Calculated properties

Within PET-OMat-S (machine-learned potential), a neutral Pd monovacancy (V<sub>Pd</sub>) (8-fold site) in Pd<sub>7</sub>InSb<sub>2</sub> [I4/mmm] (30-atom supercell, referenced to the pure elements) is found to have a formation energy of 0.89 eV.

Neutral antisite Ni on the In sublattice (Ni<sub>In</sub>) (9-fold site) in La<sub>3</sub>NiIn<sub>5</sub> [P31m] (27-atom supercell, referenced to the pure elements) was studied in PBEsol, where its formation energy equals 0.66 eV.

A (110) slab of Pt<sub>3</sub>Pd<sub>2</sub> (t<sub>film</sub> ≈ 8 Å, surface ∥ parent {100}_cubic, outermost Pd → Au) was studied in r²SCAN, where its density of states within about 0.2 eV of the Fermi level equals 1.380 states/eV per atom.

Within r²SCAN, Sb substituting for Si in Cs2SiF6 [Fm-3m] (1 in 4) is found to have a net spin moment of the cell of 1 μB and a largest spin moment on one atom of 0.166 μB.

A Sc atom occupying a Hf lattice site (Sc<sub>Hf</sub>) in SrHfPt [P4/nmm] (sublattice concentration 1/8) was studied in HSE06, where its density of states within about 0.4 eV of the Fermi level equals 0.756 states/eV per atom.

Within vdW-DF3-opt2, a Ni atom occupying a Si lattice site (Ni<sub>Si</sub>) in C40 moly disilicide (sublattice concentration 1/18) is found to have a calculated gap between filled and empty levels of 0.000 eV.

Within LDA, RbKMgH<sub>4</sub> [I4mm] (remark: doubtful) is found to have a hole mass (harmonic mean over directions) of 1.341 m_e.

Within PBEsol, a neutral S monovacancy (V<sub>S</sub>) (next to 2 Mo and 1 W) in a sheet of NbW<sub>2</sub>Mo<sub>2</sub>S<sub>10</sub> (supercell size: 30 atoms) (remark: doubtful) is found to have a work function of 5.76 eV.

A nanosheet of PbSnSSe [Pm] (2-layer) was studied in HISS (remark: doubtful), where its ionization potential equals 5.50 eV.

A (11-20) slab of Ge<sub>3</sub>C (t<sub>film</sub> ≈ 7 Å, surface ∥ parent {110}_cubic, outermost Ge → Si) was studied in PBEsol, where its mean distance to the nearest neighbour equals 2.061 Å, its height between the outermost atoms equals 6.615 Å and its distance from a replaced site to the nearest atom of the rest of the film equals 2.419 Å.

Al substituting for Ge in SrRu2Ge2 [I4/mmm] (1 in 10) was studied in PET-OMat-S (machine-learned potential), where its substitution energy equals 0.57 eV.

Tl<sub>2</sub>ZnSnSe<sub>4</sub> [I-42m] was studied in HSE06, where its formation energy equals -0.55 eV per atom.

Within r²SCAN, TaMo<sub>7</sub> [R-3m] is found to have a density of states within about 0.2 eV of the Fermi level of 0.446 states/eV per atom.

Within LC-ωPBE, RbGaF3 [P1] is found to have a calculated widest gap near the Fermi level of 11.45 eV and a calculated gap between filled and empty levels of 11.45 eV.

A neutral Ga monovacancy (V<sub>Ga</sub>) (site 5 of 6) in Ga<sub>8</sub>N<sub>7</sub>P [Cm] (supercell size: 32 atoms) was studied in r2SCAN+D3(BJ) (remark: doubtful: the moment doesn't fit the electron count, so bands are partly filled on this k-mesh), where its calculated widest gap near the Fermi level equals 0.583 eV and its calculated gap between filled and empty levels equals 0.000 eV.

Within r2SCAN+D3(BJ), a nanosheet of ruthenium diselenide [C2/m] (1L) is found to have a cleavage energy of 0.46 J/m².